{"formula": "Ag9Cu3Sn4", "sg": "Pm", "case": "neutral H interstitial, 32-atom cell", "xc": "OFR2", "remark": "doubtful: the k-mesh, or the interpolation on it, may be too coarse", "DOS near E_F (about ±0.4 eV) [states/eV per atom]": 0.282}